First-principles data

With harmonic transition-state theory on rev-vdW-DF2, we obtain for SiHOH* → OH* + SiH* on Mo(110) (remark: this method missed its lab check on barriers) a base-10 logarithm of the forward reaction rate constant in s⁻¹ at 200 °C of 5.4, a base-10 logarithm of the forward reaction rate constant in s⁻¹ at 300 °C of 6.5, a base-10 logarithm of the forward reaction rate constant in s⁻¹ at 400 °C of 7.4 and a 300 °C reverse rate constant per site at unit coverages, log10(k/s⁻¹) of 4.7. Calculations on the loss of one H atom from adsorbed NH2NH to the Ru(10-11) surface, leaving NHNH* and H* with harmonic transition-state theory on RPBE//rev-vdW-DF2 yield a base-10 logarithm of the forward reaction rate constant in s⁻¹ at 200 °C of 5.1, a base-10 logarithm of the forward reaction rate constant in s⁻¹ at 300 °C of 6.5, a base-10 logarithm of the forward reaction rate constant in s⁻¹ at 400 °C of 7.5 and a 300 °C reverse rate constant per site at unit coverages, log10(k/s⁻¹) of 0.5. With harmonic transition-state theory on rev-vdW-DF2, we obtain for the reaction Rh(hfac)* + H* → Rh* + Hhfac* on Rh(111) (Hhfac: hexafluoroacetylacetone (enol), hfac: hexafluoroacetylacetonate) (remark: this method missed its lab check on barriers; the saddle is only one stage's, and another may be higher; DFT didn't follow the whole path) a 200 °C forward rate constant per site at unit coverages, log10(k/s⁻¹) of 3.1, a 300 °C forward rate constant per site at unit coverages, log10(k/s⁻¹) of 4.8, a 400 °C forward rate constant per site at unit coverages, log10(k/s⁻¹) of 6.0 and a 300 °C reverse rate constant per site at unit coverages, log10(k/s⁻¹) of 8.0.